First-principles data

Task: estimate the r2SCAN+rVV10 result for PH3 adsorbed on β-Si3N4(0001) with 6.0 Si-H and 6.0 NH per nm² (coverage 0.67 per nm², intact).
Answer: deformation energy of the surface 0.01 eV, deformation energy of the adsorbate 0.00 eV, interaction energy of the deformed adsorbate and surface -0.28 eV, nonlocal dispersion term of the adsorption energy -0.13 eV, zero-point energy change on adsorption 0.03 eV and highest harmonic wavenumber of the adsorbate 2411 cm-1

Q: What does r2SCAN+rVV10 give for B2H6 adsorbed on NH2/NH3-terminated GaN(0001), 3 NH2 and 1 NH3 per 4 top Ga atoms (coverage 0.95 per nm², intact) (remark: the slab has an unscreened polarization field)?
A: The deformation energy of the surface is 0.01 eV, the deformation energy of the adsorbate is 0.00 eV, the interaction energy of the deformed adsorbate and surface is -0.28 eV and the nonlocal dispersion term of the adsorption energy is -0.16 eV.

Q: What does r2SCAN+rVV10 give for InMe3 adsorbed on Ge(110), with one H on each top Ge atom (coverage 0.74 per nm², intact)?
A: The deformation energy of the surface is 0.01 eV, the deformation energy of the adsorbate is 0.02 eV, the interaction energy of the deformed adsorbate and surface is -0.52 eV and the nonlocal dispersion term of the adsorption energy is -0.28 eV.

Task: estimate the r2SCAN+rVV10 result for SF4 precursor or reactant on an unpassivated monoclinic ZrO2(-111) surface (coverage 0.75 per nm², intact) (remark: at best metastable, as a reacted form is lower in r2SCAN+rVV10).
Answer: deformation energy of the surface 0.34 eV, deformation energy of the adsorbate 0.57 eV, interaction energy of the deformed adsorbate and surface -1.84 eV, nonlocal dispersion term of the adsorption energy -0.32 eV, zero-point energy change on adsorption 0.02 eV and highest harmonic wavenumber of the adsorbate 780 cm-1

Task: estimate the r2SCAN+rVV10 result for InMe3 adsorbed on AlN(10-10), with one OH on each top Al and one H on each top N (coverage 1.08 per nm², intact) (remark: the surface is metastable, as it has a lower form).
Answer: deformation energy of the surface 0.21 eV, deformation energy of the adsorbate 0.10 eV, interaction energy of the deformed adsorbate and surface -1.33 eV and nonlocal dispersion term of the adsorption energy -0.36 eV

Q: What does r2SCAN+rVV10 give for SiH3(NMe2) adsorbed on zinc-blende ZnS(110), with one H2S for each top Zn, a third of them split into SH and H (coverage 0.82 per nm², intact) (remark: the surface is metastable, as it has a lower form; at best metastable, as a reacted form is lower in r2SCAN+rVV10)?
A: The deformation energy of the surface is 0.17 eV, the deformation energy of the adsorbate is 0.05 eV, the interaction energy of the deformed adsorbate and surface is -0.76 eV and the nonlocal dispersion term of the adsorption energy is -0.27 eV.

Q: What does r2SCAN+rVV10 give for SiMe2Cl2 adsorbed on Si(111), with one H on each top Si atom (coverage 0.87 per nm², intact)?
A: The deformation energy of the surface is 0.00 eV, the deformation energy of the adsorbate is 0.00 eV, the interaction energy of the deformed adsorbate and surface is -0.27 eV and the nonlocal dispersion term of the adsorption energy is -0.22 eV.

Task: estimate the r2SCAN+rVV10 result for CO2 adsorbed on bare rutile SnO2(110) (coverage 0.78 per nm², intact).
Answer: deformation energy of the surface 0.92 eV, deformation energy of the adsorbate 2.59 eV, interaction energy of the deformed adsorbate and surface -4.31 eV, nonlocal dispersion term of the adsorption energy -0.22 eV, zero-point energy change on adsorption 0.05 eV and highest harmonic wavenumber of the adsorbate 1857 cm-1

Q: What does r2SCAN+rVV10 give for CO2 adsorbed on bare Pd(111) (coverage 0.95 per nm², intact)?
A: The deformation energy of the surface is 0.00 eV, the deformation energy of the adsorbate is 0.00 eV, the interaction energy of the deformed adsorbate and surface is -0.29 eV, the nonlocal dispersion term of the adsorption energy is -0.17 eV, the zero-point energy change on adsorption is 0.00 eV and the highest harmonic wavenumber of the adsorbate is 2376 cm-1.

Task: estimate the r2SCAN+rVV10 result for Ta(NtBu)(NEt2)3 adsorbed on bare rutile TiO2(110) (coverage 0.65 per nm², intact) (remark: at best metastable, as a reacted form is lower in r2SCAN+rVV10).
Answer: deformation energy of the surface 0.07 eV, deformation energy of the adsorbate 0.32 eV, interaction energy of the deformed adsorbate and surface -1.85 eV and nonlocal dispersion term of the adsorption energy -1.15 eV

Q: What does r2SCAN+rVV10 give for N2H4 on clean InP(110) (coverage 0.68 per nm², intact)?
A: The deformation energy of the surface is 0.10 eV, the deformation energy of the adsorbate is 0.01 eV, the interaction energy of the deformed adsorbate and surface is -1.48 eV, the nonlocal dispersion term of the adsorption energy is -0.17 eV, the zero-point energy change on adsorption is 0.07 eV and the highest harmonic wavenumber of the adsorbate is 3519 cm-1.

Q: What does r2SCAN+rVV10 give for SiMe3(NHSiMe3) adsorbed on bare bixbyite In2O3(111) (coverage 0.56 per nm², intact) (remark: at best metastable, as a reacted form is lower in r2SCAN+rVV10)?
A: The deformation energy of the surface is 0.08 eV, the deformation energy of the adsorbate is 0.18 eV, the interaction energy of the deformed adsorbate and surface is -1.65 eV and the nonlocal dispersion term of the adsorption energy is -0.71 eV.

Task: estimate the r2SCAN+rVV10 result for aniline adsorbed on bare α-Al2O3(1-102) (coverage 0.82 per nm², intact).
Answer: deformation energy of the surface 0.28 eV, deformation energy of the adsorbate 0.12 eV, interaction energy of the deformed adsorbate and surface -2.37 eV and nonlocal dispersion term of the adsorption energy -0.48 eV

Task: estimate the r2SCAN+rVV10 result for SiH(NMe2)3 adsorbed on a free monolayer of WSe2 (coverage 0.66 per nm², intact).
Answer: deformation energy of the surface 0.00 eV, deformation energy of the adsorbate 0.02 eV, interaction energy of the deformed adsorbate and surface -0.62 eV and nonlocal dispersion term of the adsorption energy -0.50 eV

Task: estimate the r2SCAN+rVV10 result for SiHMe3 adsorbed on bare hexagonal La2O3(0001) (coverage 0.83 per nm², intact) (remark: at best metastable, as a reacted form is lower in r2SCAN+rVV10).
Answer: deformation energy of the surface 0.02 eV, deformation energy of the adsorbate 0.14 eV, interaction energy of the deformed adsorbate and surface -0.67 eV and nonlocal dispersion term of the adsorption energy -0.32 eV

Q: What does r2SCAN+rVV10 give for SiI4 precursor or reactant on an unpassivated monoclinic HfO2(-111) surface (coverage 0.76 per nm², intact) (remark: at best metastable, as a reacted form is lower in r2SCAN+rVV10)?
A: The deformation energy of the surface is 0.10 eV, the deformation energy of the adsorbate is 0.03 eV, the interaction energy of the deformed adsorbate and surface is -1.23 eV, the nonlocal dispersion term of the adsorption energy is -0.63 eV, the zero-point energy change on adsorption is 0.01 eV and the highest harmonic wavenumber of the adsorbate is 417 cm-1.

Q: What does r2SCAN+rVV10 give for In(CH3)3 on bare Nb(110) (coverage 0.81 per nm², intact) (remark: at best metastable, as a reacted form is lower in r2SCAN+rVV10)?
A: The deformation energy of the surface is 0.57 eV, the deformation energy of the adsorbate is 2.53 eV, the interaction energy of the deformed adsorbate and surface is -5.42 eV and the nonlocal dispersion term of the adsorption energy is -0.51 eV.

Q: What does r2SCAN+rVV10 give for DMA on clean Ag(111) (coverage 0.87 per nm², intact)?
A: The deformation energy of the surface is 0.02 eV, the deformation energy of the adsorbate is 0.01 eV, the interaction energy of the deformed adsorbate and surface is -0.88 eV and the nonlocal dispersion term of the adsorption energy is -0.32 eV.

Task: estimate the r2SCAN+rVV10 result for RuO4 adsorbed on bare wurtzite-phase ZnO(10-10) (coverage 0.75 per nm², intact) (remark: the gap nearly closes, so it's sensitive to the cell and method).
Answer: deformation energy of the surface 0.25 eV, deformation energy of the adsorbate 0.12 eV, interaction energy of the deformed adsorbate and surface -1.67 eV, nonlocal dispersion term of the adsorption energy -0.31 eV, zero-point energy change on adsorption 0.01 eV and highest harmonic wavenumber of the adsorbate 975 cm-1